Calculated properties

crystal, theory, result
cubic Lu₂O₃(100)/orthorhombic Ag₂BaSnSe₄(001), r2SCAN+rVV10, work of separation 0.95 J/m²; shortest distance across 2.26 Å; interface dipole 0.03 eV
cubic TiW(100) [bcc (100)]/orthorhombic Pd₂B(010), r2SCAN+rVV10, work of separation 3.87 J/m²; shortest distance across 2.28 Å; contact potential -0.68 eV